## K4GaCl5 [I4/m]
r²SCAN+rVV10 results
electron effective mass: 0.68 m_e

## tetragonal Mn1 Ta4 W1 [P4/mmm]
r2SCAN results
field gradient Vzz (W): 8.38 ×10²¹ V/m²
field gradient's asymmetry (W): 0.00
field gradient Vzz (Mn): -2.37 ×10²¹ V/m²
field gradient's asymmetry (Mn): 0.00
quadrupole coupling size (Mn): 18.9 MHz
highest NQR line (Mn): 5.67 MHz

## MgZrPt6 [P4/mmm]
r2SCAN results
unscreened plasma energy of free electrons: 4.54 eV
least unscreened plasma energy over polarisations: 4.03 eV
lowest plasmon: 21.24 eV
sunlight absorbed by an opaque piece: 41 %
daylight through a 10 nm film: 14 %
width of hyperbolic range: 0.00 eV

## monoclinic Ba1 F1 O6 P1 U1 [P21/c]
r²SCAN shifted to the HSE06 gap results
refractive index at 589 nm (along b): 1.75
refractive index at 589 nm (at 15° from a): 1.77
refractive index at 589 nm (at 18° from c): 1.82

## MgNi6As4 [P-6m2]
r2SCAN results
field gradient Vzz (Mg): -0.47 ×10²¹ V/m²
field gradient's asymmetry (Mg): 0.00
quadrupole coupling size (Mg): 2.26 MHz
highest NQR line (Mg): 0.679 MHz

## MgMnGe2O6 [P21/c]
r²SCAN+U results
mean Bader basin volume (Mg): 4.9 Å³
mean Bader basin volume (Mn): 9.7 Å³
mean Bader basin volume (Ge): 7.9 Å³
mean Bader basin volume (O): 14.7 Å³

## trigonal Al7 Mg12 Sr2 [P-3]
r2SCAN results
absorption of a small sphere in water (400 to 700 nm): 8.6 μm²/μm³
absorption of a small sphere in water (700 to 1350 nm): 2.7 μm²/μm³

## HfP2 [Pnma]
r2SCAN results
colour CIELAB (L*): 74
colour CIELAB (a*): 0.00
colour CIELAB (b*): -2
colour CIELAB (C*): 2